Calculated properties

(010) CoRhAs2 surface (P2_1/m), film 7.0 angstroms in thickness | r²SCAN+rVV10 (remark: doubtful) | near-Fermi-level density of states (DOS, window half-width ≈ 0.2 eV): 0.619 states/eV per atom
(11-20) BaNi3 surface (R-3m), film 12.2 angstroms in thickness | BEEF-vdW | near-Fermi-level density of states (DOS, window half-width ≈ 0.2 eV): 1.189 states/eV per atom
ScZr2Co, (100) film, about 9 Å thick (on the ordered crystal's own axes), with Fe for the outermost Co | DFT (PBEsol) | near-Fermi-level density of states (DOS, window half-width ≈ 0.2 eV): 1.388 states/eV per atom | spin polarisation near the Fermi level: -7.66 % | maximum local spin moment: 1.196 μB
(11-20) Ti2TaMo3 surface (P3m1), film 6.8 angstroms in thickness | hybrid DFT (HSE06) | near-Fermi-level density of states (DOS, window half-width ≈ 0.2 eV): 0.739 states/eV per atom
LaPtPdGa2 (P4/nmm) | HSE12s | near-Fermi-level density of states (DOS, window half-width ≈ 0.2 eV): 0.588 states/eV per atom
(10-10) Mg2Ir3Sb surface (P-3m1), film 11.5 angstroms in thickness | r²SCAN+SOC | near-Fermi-level density of states (DOS, window half-width ≈ 0.2 eV): 0.352 states/eV per atom
(0001) Au surface (R-3m), film 21.4 angstroms in thickness | hybrid DFT (HSE06) | near-Fermi-level density of states (DOS, window half-width ≈ 0.2 eV): 0.268 states/eV per atom
SmCu2Sn2 (P4/nmm) | DFT (r2SCAN) | near-Fermi-level density of states (DOS, window half-width ≈ 0.2 eV): 1.027 states/eV per atom | spin polarisation near the Fermi level: 57.13 % | maximum local spin moment: 5.346 μB
(110) NbVRu2 surface (P4/mmm), film 4.1 angstroms in thickness | r²SCAN+rVV10 | near-Fermi-level density of states (DOS, window half-width ≈ 0.2 eV): 1.364 states/eV per atom
B2 ScZn (Pm-3m), (110) surface, 4.7 Å film | DFT (r2SCAN) | near-Fermi-level density of states (DOS, window half-width ≈ 0.2 eV): 1.494 states/eV per atom
(101) PtAl4Ge surface (P4/mmm), film 13.8 angstroms in thickness | MS1 | near-Fermi-level density of states (DOS, window half-width ≈ 0.2 eV): 0.208 states/eV per atom
CsCl-type ScPt | hybrid DFT (HSE06) | near-Fermi-level density of states (DOS, window half-width ≈ 0.2 eV): 0.467 states/eV per atom | mean carrier speed at the Fermi energy: 9.211 10⁵ m/s